At the DFT (r2SCAN) level, RbBa$_{3}$O$_{2}$ (P2$_{1}$/m, No. 11) shows a net moment of 0.0 μB/atom. At the r2SCAN+rVV10 level, Ra$_{6}$Pt$_{2}$TlBi (Pmc2$_{1}$, No. 26) shows a net moment of 0.0 μB/atom. At the DFT (r2SCAN) level, a (110)-oriented K$_{2}$PbUO$_{6}$ surface (Fm$\bar{3}$m, No. 225) shows a surface energy of 0.9 J/m2. According to DFT (PBEsol), a (331)-oriented TiMoRu$_{2}$ surface (Fm$\bar{3}$m, No. 225) has a work function of 4.4 eV. At the Eliashberg theory (on r2SCAN's linear response, with PBEsol's spin-orbit correction) level, KPt$_{2}$Be$_{2}$ (I4/mmm, No. 139) (spin-orbit: if heavy) shows a superconducting temperature by isotropic Eliashberg theory of 0.0 K, a superconducting temperature by anisotropic Eliashberg theory in r2SCAN, with any correction for spin-orbit coupling of 0.0 K, an electron-phonon coupling λ of 0.30, a logarithmic mean energy of the phonons that couple in r2SCAN, with any correction for spin-orbit coupling of 15.8 meV, a Sommerfeld coefficient γ in r2SCAN, with any correction for spin-orbit coupling of 3.34 mJ/(mol K²) and a product of λ and the phonons' mean square energy in r2SCAN, with any correction for spin-orbit coupling of 275 meV². According to r2SCAN+rVV10, a (0001)-oriented PbBi$_{2}$Se$_{4}$ surface (R$\bar{3}$m, No. 166) has a surface energy of 0.1 J/m2. According to DFT (PBEsol), the (210) surface of HfTi2Mo (F-43m) has a work function of 3.7 eV. According to r2SCAN+rVV10, W$_{15}$Te$_{6}$Se$_{10}$S$_{14}$ (P$\bar{6}$, No. 174) has a bulk modulus of 49 GPa.